Computed values

* Sr$_{4}$IrO$_{6}$ [#167], Se incorporated on the O sublattice, 1 out of 24: r2SCAN+D3(BJ)-ATM net spin moment of the cell 4 μB, largest spin moment on one atom 0.533 μB
* CsTaSBr$_{4}$ [#5], (100) surface plane, 5.6 Å thick film: r2SCAN ionization potential 6.93 eV